* VCrN (space group P-31m), 2 + 2 superlattice: PET-OMat-S (machine-learned potential) polycrystalline shear modulus in the Voigt-Reuss-Hill approximation 122.4 GPa, isotropic Young's modulus in the Voigt–Reuss–Hill (VRH) scheme 316.8 GPa, elastic stiffness coefficient c11 401.1 GPa, elastic stiffness coefficient c12 168.4 GPa, elastic stiffness coefficient c13 194.8 GPa, elastic stiffness coefficient c33 391.5 GPa
* CaScCuSe3 (space group P2_1/m): PBEsol average volume per atom 21 Å3/atom
* KNaPo (space group P4/nmm): PBEsol optical absorption threshold at 10 per micron 2.515 eV, reflectance (589 nm) 21.75 %, refractive index at a wavelength of 589 nm 2.709, imaginary part of the refractive index at 589 nm 0.302, refractive index at a wavelength of 193 nm 0.862, imaginary part of the refractive index at 193 nm 1.561
* YPtSi2 (space group Cmcm): r2SCAN calculated energy gap 0.0 eV
* 3C-GeC: AFQMC cohesive energy E_c 5.463 eV per atom
* La2ZnCdSi2 (space group Imm2), (1,1) superlattice: TASK N(E) within ~0.4 eV of E_F 0.489 states/eV per atom
* NbPtSe3Te (space group P3m1): r2SCAN+D3(BJ) ΔE_f -0.6 eV per atom
* TiNbPd4Al2 (space group P-6m2), (1,1) superlattice: LDA N(E) within ~0.4 eV of E_F 0.622 states/eV per atom
* TaVIr2 (space group P4/mmm), (1,1) superlattice: TPSS average volume per atom 15 Å3/atom
* Zr6Si2BC (space group C2/m), (1,1) superlattice: PET-OMat-S (machine-learned potential) ΔE_f -0.7 eV per atom
* Mn2Fe4SnSi (space group P4/nmm), 2 + 2 superlattice: rMS-RPBEl (remark: doubtful: it includes the strain energy of another functional's geometry) ΔE_f -0.1 eV per atom
* Cs2AgCuTe2 (space group P-6m2): PBEsol average volume per atom 35 Å3/atom